Formula, Space group, System, Functional, Remark, Result
polar o-ZrO2 with 6.25% of the cations replaced by Lu and 1.56% of the O sites left vacant as compensation, -, "(001) film biaxially strained by +2%, one Zr30Lu2O63 SQS, P reversal in 32 f.u., lowest path found, path unconstrained", LDA, not checked against measurements; the path passes a structure below both polar states, switching barrier 18.1 meV per formula unit
α-cristobalite SiO2(101) with 4.9 single silanols per nm², -, "band of the Si-O stretch of OH bonded to Si (mixed with the bend of OH bonded to Si; motion of the slab's own bonds; the higher in wavenumber of 2 such; one mode per cell) at the reacting site before the step O-H* + Ir(MeCp)(chd) → O-Ir(chd)* + MeCpH (chd = 1,3-cyclohexadiene), 1.6 nm² cell", PBEsol, "not checked against measurements; rough, from few k-points", "infrared intensity (per cell, summed over both in-plane directions) 85 km/mol"
Ru2Al3, I4/mmm, "Sb diffusing by the vacancy mechanism, Al-substitutional, in a pair with V_Al, rich limits at Δμ_i = 0 or zero vacancy formation energy, whichever is reached first, without other compounds", PBEsol on r²SCAN geometries, the same calculation in r2SCAN missed its lab check; an upper bound; diffusion in real samples may be far faster, activation energy of diffusion with equilibrium vacancies (Ru-rich) 2.98 eV; activation energy of diffusion with equilibrium vacancies (Al-rich) 4.10 eV
β-gallia, C2/m, "complex of F on the O site and Zn on the Ga site, charge +1, spin 1/2, on the Ga site with 4 O at a mean 1.84 Å and the O site with 3 Ga at a mean 1.91 Å, about C1 symmetry, nucleus: Ga with 4 O at 1.82 to 1.88 Å, 3.28 Å from the atom with the most spin", HSE06, -, quadrupole coupling eQVzz/h of ⁶⁹Ga 21.6 MHz; field-gradient asymmetry η 0.79; net spin on the atom (in its Voronoi cell) -0.003 electrons; net s spin on the atom (in its PAW sphere) -0.002 electrons; net p spin on the atom (in its PAW sphere) -0.003 electrons; net d spin on the atom (in its PAW sphere) 0.002 electrons
"initially bare diamond(100), with symmetric dimers (2×1), after adsorbing 4.0 HF per nm²", -, "removal of one surface atom as CF(g), 1.01 nm² cell", RPBE//r²SCAN+rVV10, not checked against measurements; an upper bound; its electronic state is in doubt; r2SCAN+rVV10's magnetism here may be an artefact, "removal energy (at the easiest site found, with any ligands taken from the surface) 7.87 eV"
monoclinic zirconium oxide, P21/c, "complex of C on the O site and Ge on the Zr site, charge -1, spin 1/2, on the O site with 4 Zr at a mean 2.21 Å, about C1 symmetry, nucleus: O with 3 Zr at 2.04 to 2.15 Å, 2.71 Å from the atom with the most spin", DD-PBE0 on HSE06 geometries, this charge is never the stable one, isotropic ¹⁷O hyperfine coupling a -7.60 MHz; axial ¹⁷O hyperfine coupling b (A∥ = a + 2b) -2.65 MHz; quadrupole coupling eQVzz/h of ¹⁷O -1.10 MHz; net spin on the atom (in its Voronoi cell) 0.017 electrons
EtCOOH adsorbed on bare monoclinic HfO2(-111), -, "coverage 0.76 per nm², intact", r²SCAN+rVV10, "at best metastable, as a reacted form is lower in r2SCAN+rVV10; a bond of the surface opens", net Bader charge on the adsorbate -0.11 e; vacuum level shift on adsorption -0.24 eV
amorphous indium zinc oxide with an atomic In:Zn ratio of 1:3, -, "O atom (neighbours Zn at 1.96 Å (which has 4 O), In at 2.08 Å (5 O), In at 2.15 Å (6 O), Zn at 2.26 Å (4 O)), sample 5, generated by quenching, no defect introduced, smeared by 1 eV, energy axis anchored to the peak position measured for ZnO", r²SCAN with half a core hole, not checked against measurements; a learned potential made the glass, peak cross-section of the O K-edge absorption (1st of 3 peaks) 1.16 Mb; peak cross-section of the O K-edge absorption (2nd of 3 peaks) 0.89 Mb; peak cross-section of the O K-edge absorption (3rd of 3 peaks) 0.81 Mb
(2×2)-O_fcc/Ir(111) at θ_O = 0.25, -, "surface Ir atom (bonded to 9 Ir, and to Br of the adsorbate; 1.2 Å below the adsorbate-free surface's top heavy atom; one of 5 alike) beside reacted TiBr4 (split into Br3Ti (on Ir and O) and Br (on Ir)), coverage 0.98 × 10¹⁴ cm⁻²", r²SCAN+rVV10, other products may be lower, shortest bond length Ir-Ir 2.68 Å; longest bond length Ir-Ir 2.76 Å; bond length Ir-Br (to the adsorbate) 2.54 Å
dissociation of adsorbed O2 into 2 O adatoms on Rh(211) with CH2CHCH2 preadsorbed at 2.8 nm⁻², -, periodic surface cell of 1.07 square nanometres, rev-vdW-DF2, this method missed its lab check on clean surfaces' barriers; any barrier to entering the layer is left out, energy of the transition state relative to the gas-phase reactant -1.66 eV
(110) surface of silicon with every outermost atom terminated by a single hydrogen atom, -, "etch step (*Si)(*SiH)SiI2 + I2(g) → (*Si)SiI3 + *SiHI (I2 breaking the Si-Si chain bond; once the site has reacted with 1 HI), lateral cell size: 1.25 nm²", HSE06-D3(BJ)//r²SCAN+rVV10, not checked against measurements; other bonds change too, reaction energy (from the separated reactants to the product) -2.64 eV
amorphous gallium zinc oxide with an atomic Ga:Zn ratio of 2:1, -, "Ga atom (with a share of the trapped electrons; neighbours O at 1.83, 1.86 and 1.91 Å; nearest metal Ga at 2.63 Å; 1.59 Å from the defect) at an O vacancy (charge 0; the missing O was bonded to 3 Ga; nearest metals Ga at 1.4 Å, Ga at 1.6 Å, Ga at 2.0 Å, Zn at 3.4 Å and Ga at 3.5 Å)", r2SCAN, not checked against measurements; a learned potential made the glass; with the core hole its sign may differ, initial-state Ga 1s binding-energy shift (relative to its element's mean in the defect-free film) -0.04 eV; initial-state Ga 1s binding-energy shift (relative to the same atom without the defect) 0.35 eV
bare Ru(0001), -, "surface Ru atom (bonded to 9 Ru, and to Ti of the adsorbate; level with the adsorbate-free surface's top heavy atom) beside intact adsorbed TiI4, coverage 0.99 per nm²", r²SCAN on r²SCAN+rVV10 geometries, "partly dissociated, with a bond stretched by over 18%; at best metastable, as a reacted form is lower", "Bader charge of Ru (ground state) -0.34 e; Bader charge of Ru (with the core hole, counting its charge) -0.59 e"
Zr at the Σ13 (431)[-111] symmetric tilt grain boundary in bcc Mo, -, one solute atom per 1.01 nm², RPBE, only its sign in r2SCAN was checked against measurements, Rice-Wang change in the work of separation per solute atom (negative if embrittling) (solute left where the cleavage finds it) -0.05 eV
tetragonal barium titanium oxide, P4mm, "Sr on the Ba site, μ_i = μ_i(pure element) for every species", rev-vdW-DF2 with HSE06 band edges, the perfect host is probably unstable at 0 K; not checked against measurements, formation energy with Fermi level in mid gap -0.05 eV; most stable charge with Fermi level in mid gap 0.00 e
transition structure for RhH(SH)Cl(CO) formation from RhCl(CO) and H2S by gas-phase oxidative addition, -, on the triplet potential energy surface, ωB97X-D3(BJ), -, S-H distance (breaking bond) 1.84 Å; S-H Mayer bond order (breaking bond) 0.33; Rh-S distance (forming bond) 2.30 Å; Rh-S Mayer bond order (forming bond) 0.81; Rh-H distance (forming bond) 1.63 Å; Rh-H Mayer bond order (forming bond) 0.59